{"compound": "non-crystalline SiO₂ with 4.1 surface OH groups per square nanometer", "system": "reaction O-H* + Ru(EtCp)2 → O-Ru(EtCp)* + EtCpH (Ru(EtCp)2 = bis(ethylcyclopentadienyl)ruthenium) at a full inhibitor layer of dichlorodimethylsilane (bound by SiMe2Cl2 + H* → SiC2H6Cl* + HCl; 2.8 per nm²), less one molecule per cell,, 1.45 nm² cell", "method": "HSE06-D3(BJ)//r2SCAN+rVV10", "remark": "not checked against measurements; one patch of a glass that a learned potential made; the slab has a lower form", "transition-state energy referenced to the reactants at infinite separation [eV]": 1.81, "ΔE‡ (from the adsorbed state) [eV]": 2.75, "reaction energy from the separated reactants to the adsorbed products [eV]": 1.23, "E(separated products) − E(separated reactants) [eV]": 1.85}